* a-InGaZnO (In:Ga:Zn = 1:1:2), O atom (bonded to 2 In and 1 Zn; 3.61 Å from the defect) at an O vacancy (charge +2; the missing O was bonded to 1 Ga and 2 Zn; nearest metals Zn at 1.9 Å, Zn at 2.1 Å, Ga at 2.6 Å, Ga at 3.1 Å and Zn at 3.2 Å): HSE06 on r²SCAN geometries (remark: such values missed their lab check; a learned potential made the glass) ¹⁷O quadrupolar coupling constant C_Q 5.41 MHz
* a-InGaZnO₄ (cooling rate 3 K/ps), O atom (bonded to 1 In and 2 Ga; 3.52 Å from the defect) at interstitial H (charge +1; as a hydroxyl; nearest metals Ga at 2.3 Å, In at 2.5 Å, In at 2.8 Å, In at 3.1 Å and Zn at 3.2 Å): r2SCAN (remark: such values missed their lab check; a learned potential made the glass) ¹⁷O quadrupolar coupling constant C_Q 4.96 MHz, asymmetry parameter η of the electric field gradient tensor 0.60
* a-InGaZnO (In:Ga:Zn = 4:2:3), O atom (neighbours Zn at 1.94 Å (which has 4 O), Ga at 1.99 Å (5 O), In at 2.06 Å (5 O); 2.38 Å from the defect) at an O vacancy holding one H (charge -1; as H on metal; the missing O was bonded to 3 In and 1 Zn; nearest metals In at 2.2 Å, In at 2.2 Å, Zn at 2.3 Å, In at 2.3 Å and Ga at 3.2 Å): HSE06 on r²SCAN geometries (remark: such values missed their lab check; a learned potential made the glass; it may ionize in a larger cell; metals trap two of the electrons, and in HSE06 such forms are almost never as stable as charge +1; the sign means little, as η is near 1) ¹⁷O quadrupolar coupling constant C_Q 4.42 MHz, asymmetry parameter η of the electric field gradient tensor 0.99
* amorphous In-Zn oxide (In:Zn = 1:1), O atom (bonded to 2 In and 2 Zn at 1.97 to 2.23 Å), defect-free, quenched sample 4: r2SCAN (remark: such values missed their lab check; a learned potential made the glass) ¹⁷O quadrupolar coupling constant C_Q -2.09 MHz, asymmetry parameter η of the electric field gradient tensor 0.07